[rev-vdW-DF2] reaction Hf(NH2)CpCl3* → HfCpCl3* + NH2* on Hf/N-terminated HfN(100): r(Hf···N) of the scissile bond in the transition structure = 2.92 Å, absolute value of the transition-state imaginary frequency, frozen slab = 220 cm-1, net Bader charge on the adsorbate in the activated complex = -1.28 e, ΔE_ZPE‡ for the forward reaction = -0.01 eV